Simulation summary

| Crystal | Symmetry | Theory | Result |
|---|---|---|---|
| Sr5Ge2P | I4/mcm, No. 140 | r²SCAN | E_hull 46 meV/atom; cohesive energy 3.32 eV per atom; density 4.08 g/cm3 |
| Rb2FeO4 | Pnma, No. 62 | r²SCAN+U | E_hull 60 meV/atom |
| Ti3Te4 | C2/m, No. 12 | r²SCAN | E_hull 0.0 meV/atom; total DOS at the Fermi energy 0.63 per eV per atom; unenhanced Sommerfeld coefficient γ 10.36 mJ/(mol K²); density 6.09 g/cm3 |
| CrMnRuGe | I-4m2, No. 119 | r²SCAN | E_hull 40 meV/atom; cohesive energy 4.41 eV per atom; total DOS at the Fermi energy 0.39 per eV per atom; unenhanced Sommerfeld coefficient γ 3.64 mJ/(mol K²); density 8.51 g/cm3 |
| BaRh2Sn | P6_3/mmc, No. 194 | r²SCAN | E_hull 23 meV/atom |
| TaNb3Mn8 | P1, No. 1 | r²SCAN | E_hull 28 meV/atom |
| Ba2IrOs3O12 | C2 | r²SCAN | E_hull 56 meV/atom; total DOS at the Fermi energy 0.13 per eV per atom; unenhanced Sommerfeld coefficient γ 5.4 mJ/(mol K²) |
| In12GaBi3 | P4/mmm | r²SCAN | E_hull 92 meV/atom |
| Y5AlSi2 | I4/mcm | r²SCAN | E_hull 18 meV/atom; cohesive energy 4.82 eV per atom; total DOS at the Fermi energy 0.54 per eV per atom; unenhanced Sommerfeld coefficient γ 10.24 mJ/(mol K²) |
| La2FeNi3As4 | P-4m2, No. 115 | r²SCAN | E_hull 36 meV/atom |
| Mg3Pd2Ga7 | C2/c, No. 15 | r²SCAN | E_hull 3 meV/atom |
| Na3MnNp2Se6 | C2/m | r²SCAN+rVV10 | E_hull 9 meV/atom |
| Ca2In8Ga | P4/mmm, No. 123 | r²SCAN | E_hull 61 meV/atom |
| Ba3Ca2Sb3 | P63/mcm | r²SCAN+rVV10 | E_hull 64 meV/atom; cohesive energy 3.62 eV per atom; density 4.79 g/cm3; SOC-corrected formation energy -1.181 eV per atom |
| In7Ga4 | P-6m2, No. 187 | r²SCAN | E_hull 76 meV/atom |
| BaAlCr2O8 | P1 | r²SCAN+U | E_hull 80 meV/atom; density 3.92 g/cm3 |